Computed values

(111) face of silicon capped with hydrogen atoms, reaction SiH4(g) + H* → SiH3* + H2(g) (exchange with a surface group; the molecule's Si atom gives one of its own H atoms to the leaving group, and takes the surface's) at a surface Si atom, 1.15 nm² surface cell by r2SCAN+rVV10 -> zero-point correction to Ea from the adsorbed state -0.13 eV, zero-point vibrational contribution to the energy of the activated complex, relative to the separated reactants -0.10 eV, zero-point correction to E_ads before reaction 0.03 eV, zero-point correction to ΔE_rxn, from the separated reactants to the separated products -0.10 eV
the reaction SiHF3* → SiF3* + H* on Mo/Si-terminated tetragonal MoSi2(110) by RPBE//rev-vdW-DF2 (remark: not checked against measurements) -> energy of reaction with all species adsorbed separately -0.11 eV
α-gallium mononitride, Zr substituting for Ga, BTE-RTA, T = 300 K, q = +1, n_def = 1e20 cm⁻³, carrier-phonon scattering not included by r2SCAN + T-matrix and Boltzmann transport (remark: this method missed its lab check on dopants that give free carriers; the defect's scattering is probably a little low) -> 50% accumulation frequency of the lattice thermal conductivity 2.7 THz, phonon MFP Λ at κ_cum/κL = 50% 380 nm
free-standing h-BN monolayer with an Na adatom by hybrid DFT (HSE06) (remark: lacks dispersion, which matters here; not checked against measurements) -> binding energy of the free neutral atom to the sheet (positive if bound) 0.01 eV
cubic diamond (carbon), defect pair of an interstitial H atom and the vacancy, charge -1, spin 1, about C3v symmetry, nucleus: C with 4 C at 1.50 to 1.55 Å, 1.5 Å from the atom with the most spin, mean of 6 alike by r2SCAN on HSE06 geometries -> spin-up minus spin-down electron count in the atom's Voronoi cell 0.002 electrons
TiAlN2 (I41/amd), neutral N vacancy, an ordered alloy by DFT (r2SCAN) (remark: not checked against measurements) -> formation energy with the chemical potential set by N2 4.14 eV
oxygen interstitial (O_i) in amorphous InGaZnO4, at a site where it rests at charge 0 as a peroxide ion, with O bonded to Zn at 1.95 Å, Zn at 2.06 Å, and O bonded to Ga at 1.90 Å, In at 2.32 Å, Fermi level at the conduction band minimum, against ½O2 by DFT (r2SCAN) (remark: a learned potential made the glass; not checked against measurements, and a related check on crystals missed; a single hole may be bound too weakly; one site in one model) -> formation energy in charge state -1 0.45 eV
[Co(NH3)2(OH)(H2O)3]⁺ in aqueous solution, quartet state, octahedral geometry by ωB97M-V/SMD//B3LYP-D4 with no outer waters -> highest occupied molecular orbital (HOMO) energy -9.208 eV, energy of the lowest unoccupied molecular orbital (which may be diffuse) 0.562 eV, implicit solvation energy -335.5 kJ mol⁻¹, total dipole moment (COM origin) 8.82 D
isolated neutral Ru–Te atom pair, different orbitals for different spins, lowest state found by scalar-relativistic Hartree-Fock (remark: unlike r2SCAN's) -> number of excess majority-spin electrons at a distance of 0.45 Å 4, number of excess majority-spin electrons at a distance of 0.5 Å 6, number of excess majority-spin electrons at a distance of 1.3 Å 4, number of excess majority-spin electrons at a distance of 1.4 Å 4, number of excess majority-spin electrons at a distance of 1.5 Å 4, number of excess majority-spin electrons at a distance of 1.6 Å 4
a-Si3N4 with 4.3 NH2/nm² and 4.3 NH/nm², C atom (in C9H10O2Ru; bonded to O and Ru, and to N of the surface) of reacted RuCpEt(CO)2 (inserted into a surface Si-N bond), at a coverage of 0.86/nm² by r2SCAN ΔSCF on r2SCAN+rVV10 geometries (remark: not checked against measurements; one small patch, and a learned potential made the glass; the surface is metastable, as it has a lower form; other products may be lower) -> core-level C 1s binding-energy shift (relative to C bonded to O and Ru in gaseous RuCpEt(CO)2) -2.26 eV, initial-state part of the C 1s shift (relative to C bonded to O and Ru in gaseous RuCpEt(CO)2) -0.72 eV, final-state (screening) part of the C 1s shift (relative to C bonded to O and Ru in gaseous RuCpEt(CO)2) -1.54 eV
a free-standing (011) film of 10 cation layers cut from polar orthorhombic (Pca21) ZrO2, polar axis c, bare, faces named by its polarization as cut by r2SCAN+rVV10 (remark: not checked against measurements; the film left that phase as it relaxed, and what it became depends on the search) -> slab energy in excess of the bulk crystal divided by the total area of both surfaces 1.619 J/m², energy with respect to the bulk monoclinic (P21/c) phase 417.0 meV per cation, E_vac at the face with positive polarisation charge referenced to E_vac at the face with negative polarisation charge 0.00 eV
wurtzite AlN (P63mc), Au on Al's site by DD-RSH-CAM -> nearest-neighbor Au-N distance (charge state -1) 2.16 angstrom, displacement of Au from the lattice site in charge state -1 0.06 angstrom, nearest-neighbor Au-N distance (charge state -2) 2.21 angstrom, displacement of Au from the lattice site in charge state -2 0.18 angstrom